[HSE06 on r2SCAN geometries] non-crystalline InGaZnO4 formed by cooling at 3 kelvin per picosecond, Zn atom (bonded to 4 O; 2.99 Å from the defect) at interstitial H (charge +1; as a hydroxyl; nearest metals Zn at 2.4 Å, In at 2.6 Å, In at 2.7 Å, Zn at 2.9 Å and Zn at 3.0 Å) (remark: such values missed their lab check; a learned potential made the glass): ⁶⁷Zn quadrupole coupling C_Q (eQV_zz/h) = -8.7 MHz
[DFT-r2SCAN] amorphous indium gallium zinc oxide with an atomic ratio of In:Ga:Zn = 1:1:2, Zn atom (bonded to 4 O; to 5 O without the defect; 2.58 Å from the defect) at an O vacancy holding two H (charge +2; as one H on metal and a hydroxyl; the missing O was bonded to 1 In and 3 Zn; nearest metals Zn at 2.0 Å, Zn at 2.0 Å, In at 2.1 Å, Zn at 2.4 Å and Zn at 3.6 Å) (remark: such values missed their lab check; a learned potential made the glass): ⁶⁷Zn quadrupole coupling C_Q (eQV_zz/h) = -26.0 MHz, electric-field-gradient (EFG) asymmetry η = 0.84
[HSE06 on r2SCAN geometries] amorphous indium gallium zinc oxide with an atomic ratio of In:Ga:Zn = 2:1:2, Zn atom (bonded to 4 O and 1 H; to 4 O without the defect; 1.80 Å from the defect) at interstitial H (charge -1; as H on metal; nearest metals In at 1.8 Å, Zn at 1.8 Å, In at 3.0 Å, Zn at 3.1 Å and Zn at 3.2 Å) (remark: such values missed their lab check; a learned potential made the glass; usually not the lowest form at this charge): ⁶⁷Zn quadrupole coupling C_Q (eQV_zz/h) = -15.8 MHz
[HSE06 on r2SCAN geometries] amorphous In-Zn oxide (In:Zn = 1:3), Zn atom (bonded to 4 O; 3.16 Å from the defect) at an O vacancy holding one H (charge +1; as H on metal; the missing O was bonded to 2 In and 2 Zn; nearest metals Zn at 1.8 Å, Zn at 2.3 Å, In at 2.5 Å, In at 2.6 Å and Zn at 2.8 Å) (remark: such values missed their lab check; a learned potential made the glass): ⁶⁷Zn quadrupole coupling C_Q (eQV_zz/h) = 17.9 MHz